Calculated properties

* DyPtAu (I4mm, #107): DFT (r2SCAN) density 15.43 g/cm³, energy above competing phases 70 meV/atom, states at Fermi level 0.38 per eV per atom
* FeGa₂Al (P6₃/mmc, #194): DFT (r2SCAN) density 6.44 g/cm³, energy above competing phases 153 meV/atom, cohesive energy 3.48 eV/atom, states at Fermi level 0.31 per eV per atom
* HfTaCrMn₂SiH₃ (Cm, #8): DFT (r2SCAN) density 9.77 g/cm³, cohesive energy 4.28 eV/atom, states at Fermi level 0.42 per eV per atom
* Rh₄GeTe₃ (Cmcm, #63): DFT (r2SCAN) density 9.50 g/cm³, energy above competing phases 92 meV/atom, cohesive energy 4.42 eV/atom, states at Fermi level 0.58 per eV per atom